First-principles data

| Compound | Symmetry | Functional | Result | expt. |
|---|---|---|---|---|
| ScCoTlF6 | C2/m | r2SCAN+U | average electron effective mass 1.60 m_0 | - |
| Sn2Pt3Pd2 | C2/m | DFT (r2SCAN) | interband part of Im ε(ω) at a photon energy of 3 eV 11; interband part of Im ε(ω) at a photon energy of 5 eV 6.7 | - |
| Zr3Hf2Sb3 | P63/mcm | DFT (r2SCAN) | DOS at the Fermi level 0.68 per eV per atom | - |
| Zn2LaSr2 | P4/mbm | DFT (r2SCAN) | unscreened Drude plasma energy 2.91 eV; smallest principal value of unscreened ħω_p 2.48 eV; lowest-energy plasmon 9.97 eV; negative of the ratio of the real to the imaginary part of the permittivity at 633 nm 0.50; percentage of solar radiation absorbed by an opaque slab 39 %; daylight transmittance of a 10 nm film 38 % | - |
| Cu2CoSc2 | I4/mmm | DFT (r2SCAN) | shear modulus of elasticity 56.4 GPa; elastic modulus (E) 144 GPa; Poisson ratio (ν) 0.28; ρ 6.05 g cm⁻³; bulk modulus of elasticity 107 GPa; universal anisotropy 0.24 | - |
| NaK5O3 | C2/m | DFT (r2SCAN) | Vzz at the Na nucleus 3.25 ×10²¹ V/m²; EFG asymmetry (Na) 0.26; absolute value of the nuclear quadrupole coupling constant of sodium 8.17 MHz; highest pure quadrupole resonance frequency of sodium 4.13 MHz | - |
| Bi2PbPo4 | R-3m | hybrid DFT (HSE06) | calculated band-gap energy 0.25 eV | - |
| FePO4 | P63mc | r2SCAN+U shifted to the HSE06 gap | refractive index in the long-wavelength limit 1.54; electronic contribution to the dielectric constant 2.38; refractive index at 589 nm 1.58; birefringence in the long-wavelength limit 0.002; Δn(589 nm) 0.002; Abbe number Vd 18 | FePO4 (heterosite, Pnma): refractive index = 1.86 (at 589 nm, least principal value, natural mineral, may contain Mn) |
| RhTl2LiCl6 | P-3m1 | r2SCAN+rVV10 | mean Li Bader volume 3.4 Å³; mean Tl Bader volume 30.5 Å³; mean Rh Bader volume 12.9 Å³; mean Cl Bader volume 26.6 Å³ | - |
| C12H26Br2N2O2 | P-1 | r2SCAN+rVV10 | N 2p electron count per atom (filled states) 3.5; occupied N 2p band centre relative to the VBM -7.43 eV; Br 4p electron count per atom (filled states) 5.7; occupied Br 4p band centre relative to the VBM -0.30 eV | - |
| Pu2MnNa3S6 | C2/m | DFT (r2SCAN) | calculated band gap in the semiconducting spin channel 3.19 eV | - |
| CoCu2SeO6 | P-1 | r2SCAN+U | net magnetic moment μ 0.00 μB per atom | - |
| Pd5Sr2As4 | Fmmm | DFT (r2SCAN) | absolute value of the nuclear quadrupole coupling constant of arsenic 42.1 MHz; highest pure quadrupole resonance frequency of arsenic 23.8 MHz | - |
| Cs3PtP2 | C2/c | r2SCAN+rVV10 | position of the reflectivity dip 420 nm; reflectance at the dip minimum 22 % | - |
| ScBiLaO2 | Cmcm | DFT (r2SCAN) | Drude plasma frequency 4.52 eV; rms electron group velocity at EF 10.9 ×10⁵ m/s; ρ0 × λ 26.3 ×10⁻¹⁶ Ω m²; ωp,min 0.27 eV; maximum plasma energy ħω_p 5.59 eV; product of bulk resistivity and mean free path (ρ0λ) along the optimal axis 17.2 ×10⁻¹⁶ Ω m² | - |
| CuAgZn | C2/m | DFT (r2SCAN) | average QTAIM charge of Cu -0.04 e; average QTAIM charge of Ag -0.21 e; average QTAIM charge of Zn 0.25 e | - |
| Ga4Co2Mn | P4/mmm | DFT (r2SCAN) | net magnetic moment μ 0.00 μB per atom | - |
| La3TlRb4S8 | R-3m | r2SCAN+rVV10 | average QTAIM charge of Rb 0.80 e; average QTAIM charge of Tl 1.03 e; average QTAIM charge of La 1.93 e; average QTAIM charge of S -1.25 e | - |
| V4FePt5 | P4/mmm | DFT (r2SCAN) | DOS at the Fermi level (SOC included) 0.56 per eV per atom; cohesive energy including spin-orbit coupling 5.45 eV/atom | - |
| Ca2PbMgBr8 | P2/m | r2SCAN + spin-orbit coupling | bandgap (r2SCAN, SOC included) 3.15 eV | - |
| C6H12Cl4N2O2Sn | P-1 | r2SCAN+rVV10 | first-neighbor distance r(N–H) 1.01 Å; first-neighbor distance r(H–C) 1.09 Å; first-neighbor distance r(C–O) 1.26 Å; first-neighbor distance r(C–Cl) 1.80 Å; first-neighbor distance r(Sn–C) 2.14 Å; first-neighbor distance r(H–Cl) 2.26 Å | - |
| Pd12IrFe3 | P4/mmm | DFT (r2SCAN) | average QTAIM charge of Fe 0.84 e; average QTAIM charge of Ir -0.08 e; average QTAIM charge of Pd -0.20 e | - |
| Ir4La2Ge3P | P-4m2 | DFT (r2SCAN) | Ge 4s electron count per atom (filled states) 1.4; Ge 4s-band center vs. EF (occupied states) -9.48 eV; Ge 4p electron count per atom (filled states) 2.8; Ge 4p-band center vs. EF (occupied states) -4.01 eV; P 3p electron count per atom (filled states) 3.5; P 3p-band center vs. EF (occupied states) -4.63 eV | - |
| Cu2MgP2 | P-3m1 | DFT (r2SCAN) | Drude plasma frequency 5.52 eV; rms electron group velocity at EF 6.34 ×10⁵ m/s; ρ0 × λ 10.4 ×10⁻¹⁶ Ω m²; ωp,min 3.85 eV; maximum plasma energy ħω_p 6.19 eV; product of bulk resistivity and mean free path (ρ0λ) along the optimal axis 8.40 ×10⁻¹⁶ Ω m² | - |